Simulation summary

r2SCAN+rVV10 run on α-cristobalite SiO₂(101) surface with 4.9 single silanol groups/nm², reaction O-WF5* + HCOOH → O-WF4(O2CH)* + HF (co-reactant's ligand exchange; following O-H* + WF6 → O-WF5* + HF; the grafted W is bonded to one O of the surface), simulation cell of area 1.63 nm² finished: zero-point energy correction to the activation barrier from the adsorbed state = -0.04 eV, vibrational zero-point contribution to the saddle-point energy relative to the reactants at infinite separation = 0.01 eV, change in zero-point energy upon adsorption, before any reaction = 0.05 eV, ΔE_ZPE of reaction, separated products minus separated reactants = -0.08 eV
r2SCAN+rVV10 run on otherwise uncovered germanium (001) surface with 2×1 periodicity, reaction F* + H* → HF(g) (recombinative desorption) at facing atoms of two dimer rows (Ge-F and Ge-H), surface supercell of 2.56 nm² finished: zero-point vibrational energy correction to the barrier height = -0.10 eV, ZPE contribution to the reaction energy, taken to the separated products = -0.01 eV